With r2SCAN+rVV10, we obtain for monoclinic RbCuHgCl4 in P21/m a first-neighbor distance r(Cu–Cl) of 2.24 Å, a first-neighbor distance r(Hg–Cl) of 2.43 Å and a first-neighbor distance r(Rb–Cl) of 3.18 Å.

With r2SCAN, we obtain for monoclinic Ag5Rh2F12 in C2/m a first-neighbor distance r(Rh–F) of 1.97 Å and a first-neighbor distance r(Ag–F) of 2.15 Å.

With r2SCAN, we obtain for hexagonal BaPt2In9 in P6/mmm a first-neighbor distance r(Pt–In) of 2.61 Å and a first-neighbor distance r(Ba–In) of 3.89 Å.

Calculations on orthorhombic scandium sesquitelluride in Fdd2 with r2SCAN+rVV10 yield a first-neighbor distance r(Sc–Te) of 2.89 Å.